Computed values

| Crystal | Space group | Case | Method | Remark | Result | expt. |
|---|---|---|---|---|---|---|
| InAl2As3 | P3m1, No. 156 | -3% (0001) biaxial strain, out-of-plane dimension fixed | r2SCAN | - | average nearest-neighbour interatomic distance 2.443 Å; distance from indium to the closest atom in its first coordination shell 2.535 Å; maximum first-shell In–neighbour separation r_max 2.599 Å | - |
| β-GaS | - | +3% (0001) biaxial strain, out-of-plane dimension fixed | r2SCAN+D3(BJ) | - | lowest zone-centre optic mode frequency (negative when imaginary) 20.21 cm-1 | - |
| Ta3Nb2Ru5 | P2/m, No. 10 | - | PBE | - | E_form -0.3 eV atom⁻¹ | - |
| HfZrSnS6 | P3m1, No. 156 | (0001) biaxial strain, ε = -2% | HSE06@PBE | - | theoretical lowest direct bandgap 2.368 eV | - |
| Hf3GeO8 | P2/m | at 3 GPa | PET-MAD-S 1.6 (machine-learned potential) | - | atomic volume 12 Å3/atom | - |
| Cs4ClBr3 | Cmmm, No. 65 | - | RPBE | - | theoretical lowest direct bandgap 4.662 eV | - |
| Zr3Si3N8 | C2, No. 5 | - | PBEsol | - | average electron effective mass 0.65 m₀ | - |
| RbRu2O6 | Fd-3m, No. 227 | - | PET-OMat-S (machine-learned potential) | - | Hill shear modulus 74.15 GPa; isotropic Young's modulus in the Voigt–Reuss–Hill (VRH) scheme 183.3 GPa; c11 203.1 GPa; c12 71.92 GPa; c44 80.47 GPa; Poisson's ratio (Hill) 0.236 | - |
| CdZnSe2 | P-4m2 | - | PET-MAD-S 1.6 (machine-learned potential) | - | atomic volume 26 Å3/atom | - |
| TaMg | Pm-3m | - | PBEsol | doubtful | mean magnitude of the group velocity on the Fermi surface 3.331 10⁵ m/s | - |
| AlBN2 | Amm2, No. 38 | - | PBE+D3(BJ) | - | atomic volume 12 Å3/atom | - |
| AlTaO4 | Cmc21, No. 36 | - | r2SCAN | - | maximum first-shell Al–neighbour separation r_max 1.925 Å | - |
| Cu5Al3 | P-6m2, No. 187 | - | EAM (force field) | - | lowest zone-centre optic mode frequency (negative when imaginary) -81.15 cm-1 | - |
| PdInSn2 | P-3m1, No. 164 | (10-10) biaxial strain, ε = +2.4% | PBEsol | - | theoretical VBM–CBM gap 0.0 eV | - |
| ilmenite-type MnTiO3 | - | +2% uniaxial deformation along [0001], cell otherwise fixed | PBEsol | doubtful | average electron effective mass 2.31 m₀ | - |
| FeCoPd2 | Cmmm, No. 65 | - | EAM (force field) | - | B0 187 GPa | - |
| MnFePtCo5 | Pmmm, No. 47 | -2% uniaxial deformation along [010] | MACE-MPA-0 (machine-learned potential) | - | strain-induced change in total energy 4.212 meV atom⁻¹; uniaxial stress σ (positive in tension) -5.766 GPa | - |
| MgCdSiGeO6 | R3, No. 146 | +2.25% (0001) biaxial strain, out-of-plane dimension fixed | PBE | - | average nearest-neighbour interatomic distance 1.921 Å; distance from germanium to the closest atom in its first coordination shell 1.954 Å; maximum first-shell Ge–neighbour separation r_max 1.972 Å | - |
| In8Te3Se3S2 | P3m1, No. 156 | - | LDA | - | atomic volume 30 Å3/atom | - |
| NiAl | C2/m, No. 12 | (010) biaxial strain, ε = -1% | r2SCAN | - | lattice constant a 10.99 Å; lattice parameter b 2.728 Å; lattice parameter c 4.995 Å; density 5.900 g/cm^3; average nearest-neighbour interatomic distance 2.423 Å; distance from nickel to the closest atom in its first coordination shell 2.409 Å | unstrained NiAl (B2, Pm-3m): density 5.9 g/cm³ (approximate) |
| NaBiF4 | R-3m, No. 166 | - | PET-MAD-S 1.6+D3(BJ) (machine-learned potential) | - | Hill shear modulus 23.88 GPa; isotropic Young's modulus in the Voigt–Reuss–Hill (VRH) scheme 61.78 GPa; c11 117.7 GPa; c12 51.47 GPa; c13 31.97 GPa; c33 45.74 GPa | - |
| Sn5ZnO6 | Pmm2, No. 25 | -1% uniaxial deformation along [010] | HSE06@PBE | - | theoretical VBM–CBM gap 0.5 eV | - |
| In3GaN4 | Pm, No. 6 | [010], [100] shear strain component = +1.2% | r2SCAN | - | average nearest-neighbour interatomic distance 2.054 Å; distance from gallium to the closest atom in its first coordination shell 1.951 Å; maximum first-shell Ga–neighbour separation r_max 2.040 Å | - |
| GeSnSSe | Pmm2, No. 25 | - | PBE | - | E_form -0.3 eV atom⁻¹ | - |
| YGaN2 | P4/mmm | - | PBEsol | - | lowest zone-centre optic mode frequency (negative when imaginary) -248.4 cm-1 | - |
| Ba2BiTaO6 | R-3 | - | PBE | - | lattice constant a 6.148 Å; lattice parameter c 14.85 Å; density 7.796 g/cm^3; average nearest-neighbour interatomic distance 2.196 Å; shortest Bi nearest-neighbor distance 2.365 Å | - |
| ThCo2Ge2 | P4/nmm | spins ferromagnetic | r2SCAN | - | average DOS within approximately ±0.2 eV of the Fermi level 0.781 states/eV per atom; spin polarization near EF 2.05 % | - |
| SnGeSi2O8 | P1 | - | PBE | - | lattice constant a 5.353 Å; lattice parameter b 5.576 Å; lattice parameter c 7.326 Å; density 2.943 g/cm^3; average nearest-neighbour interatomic distance 1.679 Å; distance from tin to the closest atom in its first coordination shell 1.933 Å | - |
| W3NbS6Se2 | P3m1, No. 156 | - | r2SCAN | doubtful: it includes the strain energy of another functional's geometry | E_form -0.9 eV atom⁻¹ | - |
| BaZrFe4P4 | C2/m, No. 12 | (100) biaxial strain, ε = -1.6% | PBE | - | lattice constant a 11.17 Å; lattice parameter b 3.785 Å; lattice parameter c 7.660 Å; density 6.237 g/cm^3; average nearest-neighbour interatomic distance 2.344 Å; distance from zirconium to the closest atom in its first coordination shell 2.968 Å | - |
| ZnSnO3 | R3c, No. 161 | (0001) biaxial strain, ε = +3% | LDA | doubtful | hole eff. mass (directional harmonic avg.) 3.068 m₀ | - |
| HfSnO4 | I41md, No. 109 | - | PBE | - | theoretical VBM–CBM gap 2.1 eV | - |